{"compound": "PdPtS2", "space_group": "Pmm2", "system": "Pt-site Cu (site 2 of 2), 1 in every 8 substituted", "method": "PBEsol", "substitution energy E_sub [eV]": 0.6}
{"compound": "L12 Pd3Fe", "method": "MEAM (force field)", "mean atomic volume [Å^3/atom]": 14}